Calculated properties

r2SCAN ΔSCF on r2SCAN+rVV10 geometries gives a surface Ti atom (bonded to 5 O, and to F of the adsorbate; 0.4 Å below the adsorbate-free surface's top heavy atom; one of 2 alike) beside reacted XeF2 (split into Xe (with no bond to the surface) and 2 × F (on Ti)) on clean (101)-oriented anatase-type TiO2 surface (adsorbate coverage of 0.86 per nm²) (remark: its lab check passed, but had no case like this; other products may be lower; less sure for a transition metal in a compound) an initial-state part of the Ti 2p3/2 shift (relative to the substrate's own line) of -0.30 eV.